## Nb₂TaTi₄ (P1̄)
DFT (r2SCAN) results
smallest niobium–niobium separation d_min: 2.72 angstrom
NN Ti–Nb separation: 2.75 angstrom
smallest titanium–titanium separation d_min: 2.78 angstrom
NN Ta–Nb separation: 2.79 angstrom